1. amorphous Ga-Zn oxide (Ga:Zn = 1:5), O atom (bonded to 4 Zn at 1.82 to 2.18 Å), defect-free, quenched sample 2: HSE06 on r2SCAN geometries (remark: such values missed their lab check; a learned potential made the glass) quadrupole coupling C_Q of ¹⁷O 3.66 MHz